freestanding (-101)-oriented monoclinic ZrO2 (P21/c) thin film with a thickness of 8 cation layers, NH3 coverage of 1 per 35 Å² on each side | r2SCAN+rVV10 (remark: not checked against measurements; sensitive to the arrangement of H; the k-mesh can miss a band edge) | electron affinity (from the bulk band edge, mean of both faces): 1.48 eV
unsupported monoclinic θ-Al2O3(001) film (C2/m, 8 cation layers), hkl relative to a 11.8 Å × 2.9 Å × 5.6 Å cell, unpassivated | r2SCAN+rVV10 (remark: not checked against measurements; the k-mesh can miss a band edge) | electron affinity (from the bulk band edge, mean of both faces): 4.60 eV
free-standing HfO2 slab (parent phase: antipolar orthorhombic Pbca, orientation: (201), cation layers: 12), hkl relative to a 10.0 Å × 5.2 Å × 5.0 Å cell, unpassivated | r2SCAN+rVV10 (remark: not checked against measurements; the k-mesh can miss a band edge) | electron affinity (from the bulk band edge, mean of both faces): 1.53 eV
free-standing wurtzite (P6_3mc) GaN(11-20) slab with 7 cation layers, uncovered surfaces | one-shot HSE06 on r2SCAN+rVV10 orbitals and geometries (remark: not checked against measurements; the k-mesh can miss a band edge) | electron affinity (from the bulk band edge, mean of both faces): 3.51 eV
freestanding rutile-type GeO2 (P42/mnm) nanosheet with (110) faces and a thickness of 4 cation layers, in-plane lattice constants optimized, areas taken before relaxation, unpassivated | r2SCAN+rVV10 (remark: not checked against measurements; the k-mesh can miss a band edge) | electron affinity (from the bulk band edge, mean of both faces): 6.13 eV
free-standing wurtzite (P6_3mc) AlN(0001) slab with 4 cation layers, 2×2 surface unit cell, area 33 Å², 3 F⁻ added to the positively charged face and an equal number of H⁺ to the negatively charged face | HSE06 on r2SCAN+rVV10 geometries (remark: not checked against measurements; sensitive to the arrangement of H; the k-mesh can miss a band edge) | electron affinity (from the bulk band edge, polarization's positive face): 4.35 eV | electron affinity (from the bulk band edge, polarization's negative face): -0.67 eV
a free-standing (110) film of 12 cation layers cut from polar orthorhombic (Pca21) Hf0.5Zr0.5O2, polar axis c, Hf and Zr in alternate planes, bare | r2SCAN+rVV10 (remark: not checked against measurements; the k-mesh can miss a band edge) | electron affinity (from the bulk band edge, mean of both faces): 1.58 eV
a free-standing (110) film of 4 cation layers cut from rutile (P42/mnm) TiO2, 2×1 cell, with 2 × (O added as a peroxide) on each face per 38 Å² cell | HSE06 on r2SCAN+rVV10 geometries (remark: not checked against measurements; the k-mesh can miss a band edge) | electron affinity (from the bulk band edge, mean of both faces): 5.15 eV